Within r2SCAN, N on O's site near the interface of amorphous Al2O3 on amorphous InGaZn4O7 (2.3 Å into the amorphous Al2O3 from interface 1, at a site bonded to 4 Al) (remark: one site in one model; a metastable level in HSE06; includes a wider rearrangement of the stack; not converged with the cell's size; its depth differs with its charge; the same calculation in HSE06 missed its lab check) is found to have a (+3/+2) charge transition level above the a-InGaZn4O7 VBM of 1.20 eV.

Within TASK, Zn replacing Hf near the interface of an amorphous HfO2 layer on amorphous InGaZn4O7 (site in the amorphous HfO2 film, 1.0 Å off interface 2, CN = 7 (O)) (remark: one site in one model; a metastable level in HSE06; includes a wider rearrangement of the stack; involves a charge at which the stack's own anions bond to each other; not converged with the cell's size; the same calculation in HSE06 missed its lab check) is found to have a (+2/+1) charge transition level above the a-InGaZn4O7 VBM of 0.37 eV.